| Crystal | System | Method | Remark | 2D electron density gained by layer 2 from layer 1 beneath it [×10¹² cm⁻²] | 2D electron density gained by layer 3 from layer 2 beneath it [×10¹² cm⁻²] |
|---|---|---|---|---|---|
| AbA-BcB-CbC-stacked MoS<sub>2</sub>/WS<sub>2</sub>/MoS<sub>2</sub> heterotrilayer (bottom layer first) | registry given bottom first, anions in caps, strained to a shared lattice constant a | r2SCAN+rVV10 | not checked against measurements | 0.69 | 0.98 |